First-principles data

crystal; symmetry; case; theory; result
Ca1 In10 Rh2 Zr1; Pmmm, orthorhombic; [001] axis strained uniaxially by -1.2%; DFT (PBE); V/N 22.9 Å³/atom
In1 N3 Y2; Immm, orthorhombic; -; DFT (PBEsol); lowest zone-centre optic mode frequency (negative when imaginary) 102.7 cm^-1
Ag1 As1 Ca1; P6_3/mmc, hexagonal; -; DFT (PBEsol); "calculated density 5.689 g/cc; mean NN distance 2.767 Å; length of lattice vector a 4.423 Å; c-axis lattice parameter 7.680 Å; mean distance d_avg of the 12 nearest atoms from the Ca site 3.195 Å"
Ag3 P1 S4; Pmn2_1, orthorhombic; (001)-plane biaxial strain: +2.4%; DFT (LDA); reciprocal of the direction-averaged inverse hole effective mass 1.101 m_0